Relaxed structures from a DFT study of an adlayer of atomic H on Al-terminated D023-ZrAl3(110)

They can include metastable forms and reference structures, such as a clean host or a free molecule. Learned potentials proposed many of the starting structures, and made any amorphous part.

A slab (Al66H24Zr18), relaxed in rev-vdW-DF2 with the first 48 atoms held:
108
Lattice="12.1265 0 0 -0.2084 12.1247 0 0 0 25" pbc="T T F"
Al 6.063 0 6
Al 0.993 1.01 6
Al 8.05 2.021 6
Al 2.979 3.031 6
Al 10.036 4.042 6
Al 4.966 5.052 6
Al -0.104 6.062 6
Al 6.952 7.073 6
Al 1.882 8.083 6
Al 8.938 9.094 6
Al 3.869 10.104 6
Al 10.925 11.114 6
Al 3.529 0.505 7.417
Zr 10.662 1.439 7.417
Zr 5.437 2.602 7.417
Al 0.444 3.537 7.417
Al 7.502 4.546 7.417
Zr 2.508 5.481 7.417
Zr 9.41 6.644 7.417
Al 4.416 7.579 7.417
Al 11.474 8.588 7.417
Zr 6.481 9.523 7.417
Zr 1.256 10.685 7.417
Al 8.389 11.62 7.417
Al 6.063 0 8.834
Al 0.993 1.01 8.834
Al 8.05 2.021 8.834
Al 2.979 3.031 8.834
Al 10.036 4.042 8.834
Al 4.966 5.052 8.834
Al -0.104 6.062 8.834
Al 6.952 7.073 8.834
Al 1.882 8.083 8.834
Al 8.938 9.094 8.834
Al 3.869 10.104 8.834
Al 10.925 11.114 8.834
Zr 3.451 0.581 10.25
Al 10.584 1.516 10.25
Al 5.515 2.525 10.25
Zr 0.522 3.46 10.25
Zr 7.423 4.623 10.25
Al 2.43 5.558 10.25
Al 9.488 6.567 10.25
Zr 4.495 7.502 10.25
Zr 11.396 8.665 10.25
Al 6.403 9.599 10.25
Al 1.334 10.608 10.25
Zr 8.467 11.543 10.25
Al -0.085 6.037 11.515
Al 8.049 2.011 11.569
Al 10.001 4.004 11.584
Al 1.918 8.127 11.584
Al 3.869 10.126 11.61
Al 5.824 12.111 11.622
Al 1.012 1.018 11.733
Al 3.012 3.052 11.705
Al 4.951 5.005 11.653
Al 6.995 7.055 11.724
Al 8.885 9.09 11.701
Al 10.917 11.182 11.709
Zr 5.512 2.556 13.036
Zr 6.398 9.526 13.034
Zr 10.617 1.556 13.121
Al 7.525 4.525 13.127
Al 4.613 7.436 13.055
Al 11.212 8.844 13.115
Zr 1.291 10.621 13.051
Al 3.483 0.596 13.188
Al 0.723 3.356 13.182
Zr 2.458 5.636 13.212
Zr 9.53 6.572 13.167
Al 8.434 11.538 13.256
H 11.246 5.517 13.389
H 1.071 7.016 13.575
Al 7.963 1.915 14.211
H 4.898 8.895 14.2
H 0.483 9.231 14.239
Al 5.148 5.032 14.331
Al 10.555 4.113 14.364
H 3.241 7.144 14.378
Al 5.852 12.122 14.378
H 10.999 7.352 14.514
Al 3.832 10.369 14.54
Al 1.091 0.979 14.674
Al 3.092 3.008 14.663
H 9.257 5.199 14.665
Al 6.92 6.971 14.713
Al 2.042 8.399 14.697
Al 8.822 9.178 14.688
Al 10.854 11.188 14.672
H 11.358 0.863 14.817
H 9.663 2.485 14.772
H 4.947 3.282 14.814
H 3.485 4.992 14.847
H 8.737 7.309 14.802
H 7.029 8.897 14.796
H 0.673 11.306 14.792
Al 0.175 6.234 14.936
H 1.589 5.315 14.974
H 4.775 11.487 15.647
H 11.469 4.978 15.753
H 3.322 9.151 15.767
H 1.003 7.602 15.852
H 2.945 3.06 16.247
H 10.909 10.958 16.247
H 1.2 1.139 16.256
H 6.846 7.008 16.317
H 9.003 9.212 16.272

A slab (Al66H24Zr18), relaxed in rev-vdW-DF2 with the first 48 atoms held:
108
Lattice="12.1265 0 0 -0.2084 12.1247 0 0 0 25" pbc="T T F"
Al 6.063 0 6
Al 0.993 1.01 6
Al 8.05 2.021 6
Al 2.979 3.031 6
Al 10.036 4.042 6
Al 4.966 5.052 6
Al -0.104 6.062 6
Al 6.952 7.073 6
Al 1.882 8.083 6
Al 8.938 9.094 6
Al 3.869 10.104 6
Al 10.925 11.114 6
Al 3.529 0.505 7.417
Zr 10.662 1.439 7.417
Zr 5.437 2.602 7.417
Al 0.444 3.537 7.417
Al 7.502 4.546 7.417
Zr 2.508 5.481 7.417
Zr 9.41 6.644 7.417
Al 4.416 7.579 7.417
Al 11.474 8.588 7.417
Zr 6.481 9.523 7.417
Zr 1.256 10.685 7.417
Al 8.389 11.62 7.417
Al 6.063 0 8.834
Al 0.993 1.01 8.834
Al 8.05 2.021 8.834
Al 2.979 3.031 8.834
Al 10.036 4.042 8.834
Al 4.966 5.052 8.834
Al -0.104 6.062 8.834
Al 6.952 7.073 8.834
Al 1.882 8.083 8.834
Al 8.938 9.094 8.834
Al 3.869 10.104 8.834
Al 10.925 11.114 8.834
Zr 3.451 0.581 10.25
Al 10.584 1.516 10.25
Al 5.515 2.525 10.25
Zr 0.522 3.46 10.25
Zr 7.423 4.623 10.25
Al 2.43 5.558 10.25
Al 9.488 6.567 10.25
Zr 4.495 7.502 10.25
Zr 11.396 8.665 10.25
Al 6.403 9.599 10.25
Al 1.334 10.608 10.25
Zr 8.467 11.543 10.25
Al 0.982 1.005 11.632
Al 8.065 1.948 11.636
Al 10.029 3.967 11.565
Al -0.049 6.117 11.597
Al 1.872 8.132 11.607
Al 10.896 11.119 11.631
Al 5.858 12.107 11.617
Al 3.026 3.04 11.699
Al 4.941 5.003 11.656
Al 6.98 7.087 11.723
Al 3.826 10.176 11.682
Al 8.916 9.07 11.759
Zr 10.655 1.467 13.039
Zr 1.211 10.686 12.997
Al 3.308 0.664 13.121
Al 7.399 4.695 13.102
Zr 2.437 5.579 13.115
Al 4.55 7.445 13.082
Al 8.445 11.537 13.14
Zr 5.572 2.487 13.155
Al 0.709 3.262 13.186
Zr 9.53 6.529 13.238
Al 11.354 8.712 13.165
Zr 6.374 9.565 13.152
H 11.087 5.336 13.371
H 7.252 3.155 14.161
H 4.728 8.938 14.209
H 3.05 7.103 14.256
Al 5.314 11.932 14.284
Al 10.505 3.917 14.401
H 9.014 4.902 14.44
Al 5.022 5.077 14.351
Al 1.602 8.199 14.441
Al 10.839 11.135 14.36
Al 8.133 1.579 14.623
H 1.212 5.132 14.609
Al 8.942 9.169 14.642
Al 0.916 0.846 14.718
Al 3.026 2.98 14.677
Al 3.32 10.196 14.656
H 6.073 1.343 14.823
H 9.899 2.275 14.752
H 3.312 4.921 14.817
Al -0.093 6.212 14.77
Al 6.862 6.985 14.774
H 8.668 7.299 14.807
H 7.102 8.848 14.816
H 6.403 10.737 14.79
H 4.923 3.344 14.85
H 1.635 11.018 14.894
H 10.459 6.774 15
H 2.828 8.813 15.643
H 11.361 4.666 15.673
H 4.206 11.23 15.66
H 0.659 7.397 15.798
H 8.056 1.607 16.216
H 9.147 9.307 16.231
H 1.21 1.066 16.27
H 2.929 2.995 16.264
H 6.825 6.981 16.378

A slab (Al66H30Zr18), relaxed in rev-vdW-DF2 with the first 48 atoms held:
114
Lattice="12.1265 0 0 -0.2084 12.1247 0 0 0 25" pbc="T T F"
Al 6.063 0 6
Al 0.993 1.01 6
Al 8.05 2.021 6
Al 2.979 3.031 6
Al 10.036 4.042 6
Al 4.966 5.052 6
Al -0.104 6.062 6
Al 6.952 7.073 6
Al 1.882 8.083 6
Al 8.938 9.094 6
Al 3.869 10.104 6
Al 10.925 11.114 6
Al 3.529 0.505 7.417
Zr 10.662 1.439 7.417
Zr 5.437 2.602 7.417
Al 0.444 3.537 7.417
Al 7.502 4.546 7.417
Zr 2.508 5.481 7.417
Zr 9.41 6.644 7.417
Al 4.416 7.579 7.417
Al 11.474 8.588 7.417
Zr 6.481 9.523 7.417
Zr 1.256 10.685 7.417
Al 8.389 11.62 7.417
Al 6.063 0 8.834
Al 0.993 1.01 8.834
Al 8.05 2.021 8.834
Al 2.979 3.031 8.834
Al 10.036 4.042 8.834
Al 4.966 5.052 8.834
Al -0.104 6.062 8.834
Al 6.952 7.073 8.834
Al 1.882 8.083 8.834
Al 8.938 9.094 8.834
Al 3.869 10.104 8.834
Al 10.925 11.114 8.834
Zr 3.451 0.581 10.25
Al 10.584 1.516 10.25
Al 5.515 2.525 10.25
Zr 0.522 3.46 10.25
Zr 7.423 4.623 10.25
Al 2.43 5.558 10.25
Al 9.488 6.567 10.25
Zr 4.495 7.502 10.25
Zr 11.396 8.665 10.25
Al 6.403 9.599 10.25
Al 1.334 10.608 10.25
Zr 8.467 11.543 10.25
Al 12.012 6.047 11.514
Al 4.991 5.079 11.61
Al 6.947 7.045 11.619
Al 1.848 8.1 11.611
Al 1.006 1.036 11.702
Al 8.067 1.956 11.718
Al 2.968 3.03 11.655
Al 10.098 4.013 11.659
Al 8.951 9.101 11.657
Al 3.847 10.176 11.682
Al 10.886 11.058 11.696
Al 5.847 12.123 11.662
Al 8.32 11.598 13.025
Al 3.509 0.534 13.059
Al 0.413 3.556 13.087
Al 7.8 4.322 13.145
Zr 9.378 6.681 13.136
Al 4.112 7.867 13.15
Al 11.61 8.461 13.081
Zr 5.443 2.7 13.159
Zr 2.612 5.473 13.175
Zr 6.486 9.425 13.159
Zr 10.689 1.263 13.286
Zr 1.158 10.753 13.256
Al -0.08 6.066 14.103
H 6.19 4.238 14.226
H 7.834 5.935 14.201
H 4.208 6.178 14.205
H 5.812 7.848 14.236
Al 9.183 9.336 14.329
Al 2.864 2.895 14.358
Al 5.833 12.117 14.426
Al 1.127 1.148 14.46
H 11.889 10.005 14.457
H 9.782 12.022 14.526
Al 10.279 3.899 14.634
Al 1.772 8.101 14.602
H 6.166 1.848 14.748
H 8.499 3.756 14.66
H 10.37 5.896 14.727
Al 3.885 10.226 14.719
H 5.793 10.298 14.742
Al 8.021 1.877 14.832
H 9.858 2.078 14.829
H 1.572 6.142 14.778
H 2.046 9.955 14.773
H 4.508 2.871 15.016
H 9.176 7.638 14.971
H 7.499 9.253 14.989
H 11.664 1.288 15.08
H 2.819 4.539 15.05
Al 4.687 4.738 15.11
Al 7.337 7.432 15.098
H 1.125 11.683 15.069
H 7.431 0.192 15.359
Al 11.162 11.321 15.377
H 4.461 11.856 15.396
H 2.017 2.073 15.677
H 9.882 10.021 15.679
H 10.549 4.036 16.204
H 1.577 8.044 16.186
H 3.919 9.558 16.17
H 7.992 2.29 16.372
H 5.007 5.044 16.621
H 7.037 7.05 16.596
H 11.457 11.57 16.913

A slab (Al66H30Zr18), relaxed in rev-vdW-DF2 with the first 48 atoms held:
114
Lattice="12.1265 0 0 -0.2084 12.1247 0 0 0 25" pbc="T T F"
Al 6.063 0 6
Al 0.993 1.01 6
Al 8.05 2.021 6
Al 2.979 3.031 6
Al 10.036 4.042 6
Al 4.966 5.052 6
Al -0.104 6.062 6
Al 6.952 7.073 6
Al 1.882 8.083 6
Al 8.938 9.094 6
Al 3.869 10.104 6
Al 10.925 11.114 6
Al 3.529 0.505 7.417
Zr 10.662 1.439 7.417
Zr 5.437 2.602 7.417
Al 0.444 3.537 7.417
Al 7.502 4.546 7.417
Zr 2.508 5.481 7.417
Zr 9.41 6.644 7.417
Al 4.416 7.579 7.417
Al 11.474 8.588 7.417
Zr 6.481 9.523 7.417
Zr 1.256 10.685 7.417
Al 8.389 11.62 7.417
Al 6.063 0 8.834
Al 0.993 1.01 8.834
Al 8.05 2.021 8.834
Al 2.979 3.031 8.834
Al 10.036 4.042 8.834
Al 4.966 5.052 8.834
Al -0.104 6.062 8.834
Al 6.952 7.073 8.834
Al 1.882 8.083 8.834
Al 8.938 9.094 8.834
Al 3.869 10.104 8.834
Al 10.925 11.114 8.834
Zr 3.451 0.581 10.25
Al 10.584 1.516 10.25
Al 5.515 2.525 10.25
Zr 0.522 3.46 10.25
Zr 7.423 4.623 10.25
Al 2.43 5.558 10.25
Al 9.488 6.567 10.25
Zr 4.495 7.502 10.25
Zr 11.396 8.665 10.25
Al 6.403 9.599 10.25
Al 1.334 10.608 10.25
Zr 8.467 11.543 10.25
Al 5.002 5.077 11.645
Al -0.085 6.028 11.627
Al 6.966 7.047 11.636
Al 10.876 11.071 11.638
Al 6.009 0.007 11.666
Al 1.003 1.049 11.674
Al 8.032 1.996 11.671
Al 2.958 3.034 11.687
Al 10.071 4.009 11.666
Al 1.851 8.098 11.653
Al 8.965 9.122 11.694
Al 3.827 10.155 11.66
Al 4.207 7.752 12.992
Al 3.489 0.558 13.05
Al 0.385 3.629 13.112
Al 7.692 4.465 13.134
Zr 9.456 6.619 13.068
Al 11.602 8.407 13.128
Zr 6.43 9.463 13.118
Al 8.152 11.723 13.113
Zr 10.687 1.292 13.18
Zr 5.402 2.705 13.222
Zr 2.659 5.491 13.207
Zr 1.105 10.749 13.2
H 5.546 8.03 14.14
H 6.175 4.197 14.331
H 4.098 6.3 14.329
H 9.754 11.962 14.341
Al 1.096 1.186 14.408
Al 2.856 2.947 14.421
Al 9.017 9.151 14.393
H 11.802 9.983 14.363
Al 3.743 10.219 14.437
Al -0.077 6.049 14.537
Al 7.093 6.974 14.456
H 8.346 3.669 14.643
Al 10.146 3.947 14.592
Al 8.069 1.902 14.681
H 9.884 2.118 14.703
H 10.19 5.784 14.659
H 1.787 6.383 14.697
Al 1.855 8.209 14.696
H 5.599 10.165 14.722
Al 5.695 12.053 14.683
H 6.233 1.858 14.762
H 1.962 10.094 14.802
H 8.865 7.338 14.891
H 7.308 8.953 14.897
H 11.606 1.26 14.997
H 4.476 2.839 15.035
H 2.753 4.574 15.026
H 1.014 11.706 15.003
Al 4.787 4.892 15.231
H 3.568 8.689 15.184
Al 11.103 11.325 15.281
H 4.077 11.481 15.494
H 6.153 6.261 15.613
H 9.787 9.967 15.616
H 1.969 2.07 15.671
H -0.056 5.945 16.124
H 6.327 12.075 16.145
H 10.305 3.939 16.178
H 1.352 8.217 16.211
H 8.149 1.772 16.265
H 4.63 4.718 16.794
H 11.317 11.547 16.831

A slab (Al66H30Zr18), relaxed in rev-vdW-DF2 with the first 48 atoms held:
114
Lattice="12.1265 0 0 -0.2084 12.1247 0 0 0 25" pbc="T T F"
Al 6.063 0 6
Al 0.993 1.01 6
Al 8.05 2.021 6
Al 2.979 3.031 6
Al 10.036 4.042 6
Al 4.966 5.052 6
Al -0.104 6.062 6
Al 6.952 7.073 6
Al 1.882 8.083 6
Al 8.938 9.094 6
Al 3.869 10.104 6
Al 10.925 11.114 6
Al 3.529 0.505 7.417
Zr 10.662 1.439 7.417
Zr 5.437 2.602 7.417
Al 0.444 3.537 7.417
Al 7.502 4.546 7.417
Zr 2.508 5.481 7.417
Zr 9.41 6.644 7.417
Al 4.416 7.579 7.417
Al 11.474 8.588 7.417
Zr 6.481 9.523 7.417
Zr 1.256 10.685 7.417
Al 8.389 11.62 7.417
Al 6.063 0 8.834
Al 0.993 1.01 8.834
Al 8.05 2.021 8.834
Al 2.979 3.031 8.834
Al 10.036 4.042 8.834
Al 4.966 5.052 8.834
Al -0.104 6.062 8.834
Al 6.952 7.073 8.834
Al 1.882 8.083 8.834
Al 8.938 9.094 8.834
Al 3.869 10.104 8.834
Al 10.925 11.114 8.834
Zr 3.451 0.581 10.25
Al 10.584 1.516 10.25
Al 5.515 2.525 10.25
Zr 0.522 3.46 10.25
Zr 7.423 4.623 10.25
Al 2.43 5.558 10.25
Al 9.488 6.567 10.25
Zr 4.495 7.502 10.25
Zr 11.396 8.665 10.25
Al 6.403 9.599 10.25
Al 1.334 10.608 10.25
Zr 8.467 11.543 10.25
Al 12.018 6.046 11.499
Al 1.893 8.097 11.507
Al 6.087 0.019 11.597
Al 8.041 2.011 11.56
Al 9.956 3.983 11.572
Al 3.905 10.208 11.597
Al 0.967 0.939 11.688
Al 3.029 3.032 11.704
Al 4.97 4.997 11.717
Al 7.008 7.082 11.698
Al 8.909 9.085 11.739
Al 10.924 11.116 11.74
Zr 10.639 1.531 13.039
Al 3.362 0.607 13.107
Zr 5.525 2.493 13.092
Al 0.716 3.303 13.119
Al 7.418 4.599 13.136
Zr 2.41 5.59 13.095
Zr 9.498 6.514 13.147
Al 4.685 7.316 13.121
Zr 6.396 9.611 13.111
Al 8.473 11.621 13.14
Al 11.301 8.611 13.196
Zr 1.335 10.521 13.196
H 10.936 5.233 13.414
H 1.081 7.007 13.498
H 2.638 9.078 13.554
H 11.283 3.092 14.161
H 4.84 8.886 14.24
Al 8.192 2.211 14.265
H 0.94 4.89 14.309
Al 5.419 12.028 14.287
H 3.209 6.911 14.415
H 0.581 9.085 14.439
H 10.516 9.629 14.511
Al 1.058 0.954 14.613
Al 5.027 4.994 14.647
Al 6.98 6.954 14.627
H 6.727 10.95 14.605
H 6.478 1.508 14.734
Al 3.001 2.95 14.669
Al 9.935 4.145 14.721
H 3.167 4.78 14.727
Al 11.878 6.17 14.748
H 8.81 7.441 14.713
Al 8.797 9.189 14.706
Al 3.674 10.139 14.744
H 0.288 11.259 14.691
H 11.312 1.047 14.824
H 4.816 3.179 14.79
H 6.985 8.785 14.781
Al 10.66 11.402 14.844
Al 1.902 7.984 14.877
H 9.407 5.767 14.955
H 2.13 10.812 14.975
H 8.791 3.285 15.713
H 11.3 4.794 15.743
H 4.494 11.294 15.727
H 0.723 7.18 15.898
H 3.076 8.803 15.861
H 1.158 0.973 16.204
H 5.003 5.149 16.234
H 6.977 6.866 16.22
H 2.875 2.936 16.258
H 8.839 9.362 16.287
H 10.592 11.314 16.427

A slab (Al66H30Zr18), relaxed in rev-vdW-DF2 with the first 48 atoms held:
114
Lattice="12.1265 0 0 -0.2084 12.1247 0 0 0 25" pbc="T T F"
Al 6.063 0 6
Al 0.993 1.01 6
Al 8.05 2.021 6
Al 2.979 3.031 6
Al 10.036 4.042 6
Al 4.966 5.052 6
Al -0.104 6.062 6
Al 6.952 7.073 6
Al 1.882 8.083 6
Al 8.938 9.094 6
Al 3.869 10.104 6
Al 10.925 11.114 6
Al 3.529 0.505 7.417
Zr 10.662 1.439 7.417
Zr 5.437 2.602 7.417
Al 0.444 3.537 7.417
Al 7.502 4.546 7.417
Zr 2.508 5.481 7.417
Zr 9.41 6.644 7.417
Al 4.416 7.579 7.417
Al 11.474 8.588 7.417
Zr 6.481 9.523 7.417
Zr 1.256 10.685 7.417
Al 8.389 11.62 7.417
Al 6.063 0 8.834
Al 0.993 1.01 8.834
Al 8.05 2.021 8.834
Al 2.979 3.031 8.834
Al 10.036 4.042 8.834
Al 4.966 5.052 8.834
Al -0.104 6.062 8.834
Al 6.952 7.073 8.834
Al 1.882 8.083 8.834
Al 8.938 9.094 8.834
Al 3.869 10.104 8.834
Al 10.925 11.114 8.834
Zr 3.451 0.581 10.25
Al 10.584 1.516 10.25
Al 5.515 2.525 10.25
Zr 0.522 3.46 10.25
Zr 7.423 4.623 10.25
Al 2.43 5.558 10.25
Al 9.488 6.567 10.25
Zr 4.495 7.502 10.25
Zr 11.396 8.665 10.25
Al 6.403 9.599 10.25
Al 1.334 10.608 10.25
Zr 8.467 11.543 10.25
Al 8.058 1.986 11.644
Al 10.082 4.017 11.649
Al 4.989 5.083 11.606
Al -0.103 6.045 11.607
Al 6.962 7.061 11.615
Al 1.851 8.094 11.646
Al 5.838 12.123 11.619
Al 1.026 1.044 11.703
Al 2.962 3.017 11.66
Al 8.955 9.097 11.666
Al 3.848 10.152 11.659
Al 10.863 11.059 11.687
Al 3.621 0.443 13.121
Zr 5.424 2.733 13.13
Al 0.396 3.614 13.125
Al 7.753 4.332 13.106
Zr 2.62 5.47 13.142
Zr 9.329 6.663 13.088
Al 4.191 7.825 13.119
Al 11.586 8.394 13.092
Zr 6.509 9.429 13.144
Al 8.208 11.726 13.106
Zr 10.726 1.313 13.221
Zr 1.105 10.736 13.21
H 6.167 4.265 14.198
H 7.85 5.879 14.213
H 4.123 6.25 14.225
H 5.787 7.886 14.212
Al 2.86 2.904 14.344
Al 9.179 9.287 14.324
Al 1.133 1.146 14.441
Al 6.046 0.012 14.495
Al 11.953 6.042 14.487
H 11.869 10.023 14.453
H 9.818 12.066 14.475
H 6.333 1.909 14.638
H 8.349 3.646 14.642
Al 10.165 4.036 14.587
H 1.722 6.306 14.648
Al 3.746 10.282 14.649
Al 8.155 1.873 14.679
H 9.955 2.185 14.745
Al 1.73 8.128 14.654
H 3.535 8.471 14.654
H 1.936 9.943 14.737
H 5.595 10.252 14.659
H 11.674 1.325 15.031
H 4.509 2.869 15.002
H 2.79 4.552 15.013
H 9.207 7.551 14.993
H 7.488 9.252 14.987
H 1.121 11.684 15.019
Al 4.664 4.753 15.079
Al 7.35 7.404 15.056
Al 11.133 11.327 15.349
H 2.038 2.057 15.657
H 9.865 10.018 15.652
H 6.018 0.038 16.086
H 11.991 6.145 16.082
H 10.142 4.066 16.187
H 1.632 8.142 16.243
H 3.755 10.395 16.238
H 8.137 1.686 16.259
H 6.934 6.999 16.519
H 4.987 5.068 16.585
H 11.417 11.603 16.879

A slab (Al66H35Zr18), relaxed in rev-vdW-DF2 with the first 48 atoms held:
119
Lattice="12.1265 0 0 -0.2084 12.1247 0 0 0 25" pbc="T T F"
Al 6.063 0 6
Al 0.993 1.01 6
Al 8.05 2.021 6
Al 2.979 3.031 6
Al 10.036 4.042 6
Al 4.966 5.052 6
Al -0.104 6.062 6
Al 6.952 7.073 6
Al 1.882 8.083 6
Al 8.938 9.094 6
Al 3.869 10.104 6
Al 10.925 11.114 6
Al 3.529 0.505 7.417
Zr 10.662 1.439 7.417
Zr 5.437 2.602 7.417
Al 0.444 3.537 7.417
Al 7.502 4.546 7.417
Zr 2.508 5.481 7.417
Zr 9.41 6.644 7.417
Al 4.416 7.579 7.417
Al 11.474 8.588 7.417
Zr 6.481 9.523 7.417
Zr 1.256 10.685 7.417
Al 8.389 11.62 7.417
Al 6.063 0 8.834
Al 0.993 1.01 8.834
Al 8.05 2.021 8.834
Al 2.979 3.031 8.834
Al 10.036 4.042 8.834
Al 4.966 5.052 8.834
Al -0.104 6.062 8.834
Al 6.952 7.073 8.834
Al 1.882 8.083 8.834
Al 8.938 9.094 8.834
Al 3.869 10.104 8.834
Al 10.925 11.114 8.834
Zr 3.451 0.581 10.25
Al 10.584 1.516 10.25
Al 5.515 2.525 10.25
Zr 0.522 3.46 10.25
Zr 7.423 4.623 10.25
Al 2.43 5.558 10.25
Al 9.488 6.567 10.25
Zr 4.495 7.502 10.25
Zr 11.396 8.665 10.25
Al 6.403 9.599 10.25
Al 1.334 10.608 10.25
Zr 8.467 11.543 10.25
Al 12.012 6.04 11.494
Al 1.903 8.093 11.493
Al 8.082 2.035 11.63
Al 9.973 4.003 11.567
Al 3.906 10.165 11.567
Al 5.841 12.091 11.629
Al 0.994 0.933 11.698
Al 3.051 3.03 11.694
Al 4.968 4.981 11.694
Al 7.029 7.073 11.699
Al 8.887 9.075 11.706
Al 10.943 11.166 11.707
Al 3.451 0.547 13.073
Zr 10.609 1.555 13.136
Al 0.749 3.257 13.099
Al 7.459 4.622 13.073
Zr 2.406 5.579 13.097
Al 4.699 7.277 13.101
Al 11.231 8.827 13.124
Zr 6.364 9.573 13.137
Al 8.522 11.489 13.078
Zr 5.573 2.468 13.243
Zr 9.593 6.553 13.172
Zr 1.35 10.504 13.171
H 6.959 1.104 13.367
H 11.057 5.295 13.495
H 2.631 9.059 13.495
H 1.039 6.924 13.559
H 11.289 3.132 14.217
H 4.8 8.865 14.225
H 1.087 4.753 14.384
H 3.21 6.913 14.379
H 11.039 7.349 14.366
H 0.578 9.045 14.371
Al 1.198 0.907 14.613
Al 2.99 2.962 14.65
Al 9.875 4.16 14.634
Al 7.057 6.871 14.61
H 10.485 9.561 14.597
Al 3.749 10.266 14.63
H 11.538 0.972 14.744
Al 8.136 1.997 14.677
H 3.189 4.809 14.708
Al 5.035 5.043 14.652
H 8.889 7.538 14.698
H 6.963 8.656 14.747
H 0.353 11.191 14.696
Al 5.881 12.041 14.678
H 4.768 3.26 14.805
Al 8.706 9.267 14.784
Al 10.747 11.346 14.783
H 5.227 1.357 14.869
H 9.716 1.396 14.873
H 6.679 2.831 14.868
Al -0.043 5.999 14.857
Al 1.943 8.02 14.857
H 6.506 10.47 14.873
H 9.391 5.771 14.953
H 2.128 10.714 14.954
H 7.455 0.619 15.606
H 8.827 3.382 15.739
H 4.506 11.324 15.74
H 11.316 4.841 15.83
H 3.078 8.8 15.836
H 0.786 7.162 15.917
H 1.277 0.869 16.208
H 2.841 3.012 16.239
H 4.977 5.188 16.241
H 7.093 6.783 16.204
H 8.739 9.419 16.365
H 10.599 11.312 16.365

A slab (Al66H35Zr18), relaxed in rev-vdW-DF2 with the first 48 atoms held:
119
Lattice="12.1265 0 0 -0.2084 12.1247 0 0 0 25" pbc="T T F"
Al 6.063 0 6
Al 0.993 1.01 6
Al 8.05 2.021 6
Al 2.979 3.031 6
Al 10.036 4.042 6
Al 4.966 5.052 6
Al -0.104 6.062 6
Al 6.952 7.073 6
Al 1.882 8.083 6
Al 8.938 9.094 6
Al 3.869 10.104 6
Al 10.925 11.114 6
Al 3.529 0.505 7.417
Zr 10.662 1.439 7.417
Zr 5.437 2.602 7.417
Al 0.444 3.537 7.417
Al 7.502 4.546 7.417
Zr 2.508 5.481 7.417
Zr 9.41 6.644 7.417
Al 4.416 7.579 7.417
Al 11.474 8.588 7.417
Zr 6.481 9.523 7.417
Zr 1.256 10.685 7.417
Al 8.389 11.62 7.417
Al 6.063 0 8.834
Al 0.993 1.01 8.834
Al 8.05 2.021 8.834
Al 2.979 3.031 8.834
Al 10.036 4.042 8.834
Al 4.966 5.052 8.834
Al -0.104 6.062 8.834
Al 6.952 7.073 8.834
Al 1.882 8.083 8.834
Al 8.938 9.094 8.834
Al 3.869 10.104 8.834
Al 10.925 11.114 8.834
Zr 3.451 0.581 10.25
Al 10.584 1.516 10.25
Al 5.515 2.525 10.25
Zr 0.522 3.46 10.25
Zr 7.423 4.623 10.25
Al 2.43 5.558 10.25
Al 9.488 6.567 10.25
Zr 4.495 7.502 10.25
Zr 11.396 8.665 10.25
Al 6.403 9.599 10.25
Al 1.334 10.608 10.25
Zr 8.467 11.543 10.25
Al 11.997 6.044 11.491
Al 1.886 8.092 11.503
Al 3.857 10.121 11.508
Al 6.127 0.027 11.561
Al 9.951 3.996 11.569
Al 0.964 0.943 11.671
Al 8.057 1.999 11.695
Al 3.035 3.075 11.653
Al 4.961 4.974 11.681
Al 7.016 7.088 11.711
Al 8.867 9.092 11.73
Al 10.935 11.15 11.715
Al 3.316 0.704 13.088
Zr 10.616 1.56 13.126
Al 0.72 3.28 13.085
Al 7.434 4.615 13.074
Zr 2.376 5.583 13.107
Al 4.68 7.231 13.111
Al 11.21 8.857 13.142
Zr 1.359 10.551 13.116
Al 8.562 11.455 13.071
Zr 5.525 2.47 13.162
Zr 9.572 6.559 13.177
Zr 6.232 9.589 13.165
H 4.548 10.52 13.15
H 11.01 5.266 13.503
H 0.956 6.89 13.514
H 2.681 9.143 13.594
H 11.264 3.133 14.217
Al 6.556 0.049 14.335
H 2.789 11.334 14.306
H 4.984 0.888 14.377
H 1.078 4.781 14.436
H 3.144 6.921 14.378
H 11.005 7.326 14.361
H 4.779 8.718 14.361
H 0.588 9.112 14.382
Al 8.114 2.139 14.575
Al 9.857 4.175 14.644
Al 5.065 4.998 14.626
Al 7.021 6.927 14.608
Al 1.1 0.988 14.654
Al 2.96 3.016 14.666
H 3.213 4.839 14.707
H 8.851 7.567 14.683
H 10.572 9.456 14.697
Al 10.859 11.244 14.716
H 11.458 0.921 14.76
H 9.643 1.423 14.816
H 4.735 3.183 14.783
Al 1.809 7.965 14.78
H 6.986 8.76 14.758
Al 8.742 9.304 14.764
H 0.564 11.25 14.782
H 6.496 2.632 14.87
Al 12.014 5.966 14.871
H 5.937 10.619 14.879
H 9.334 5.774 14.956
Al 3.7 9.971 15.033
H 7.541 0.695 15.58
H 8.755 3.408 15.727
H 11.241 4.796 15.837
H 0.686 7.12 15.899
H 2.781 8.666 15.947
H 1.225 0.977 16.244
H 5.046 5.115 16.218
H 7.045 6.855 16.202
H 2.799 3.051 16.252
H 8.732 9.476 16.344
H 10.71 11.252 16.3
H 4.07 10.714 16.383
